According to PBEsol, a single Ni adatom on Ag(111) with both in-plane lattice constants reduced by 3% (remark: the same calculation in r2SCAN+rVV10 missed its lab check on metal adatoms) has an adatom adsorption energy, E_ads = E(slab+atom) − E(slab) − E(atom) of -3.008 eV.

At the transition-state theory on r2SCAN+rVV10 level, the isolated Co adatom on Au(111) at an A step (square microfacet) (remark: this method missed its lab check on barriers) shows a hopping rate per path along the step edge, at its foot, at 25 °C of 190 s⁻¹, a hopping rate per path along the step edge, at its foot, at 100 °C of 23000 s⁻¹, a hopping rate per path along the step edge, at its foot, at 250 °C of 5.5e+06 s⁻¹ and a hopping rate per path along the step edge, at its foot, at 400 °C of 1.2e+08 s⁻¹.